DFT results

compound	system	theory	remark	lg(k/s⁻¹) for the reaction starting from the adsorbed state, 250 °C
clean (0001) surface of ruthenium	reaction [C2H5S]* + Ru(tmm)(CO)3 → [C2H5S]Ru(tmm)(CO)2* + CO (Ru(tmm)(CO)3 = tricarbonyl(trimethylenemethane)ruthenium) at a full inhibitor layer of diethyl sulfide (bound by Et2S → C2H5S* + C2H5*; 2.5 per nm²), 1.57 nm² surface unit cell, gas-phase pressure of 10 Pa	transition-state theory on optB88-vdW//r²SCAN+rVV10	not checked against measurements; an unconfirmed saddle; with estimated vibrations	1.5